Formula & Functional & log₁₀ of the forward rate constant kf (s⁻¹) at 200 °C & log₁₀ of the forward rate constant kf (s⁻¹) at 300 °C & log₁₀ of the forward rate constant kf (s⁻¹) at 400 °C & log10 kb (s⁻¹ per site, unit coverages) at 300 °C \\
\hline
breakdown of Si(CH3)3 already adsorbed on nickel (111) into Si(CH3)2* and CH3* & harmonic transition-state theory on RPBE//rev-vdW-DF2 & 7.0 & 7.9 & 8.5 & 7.5 \\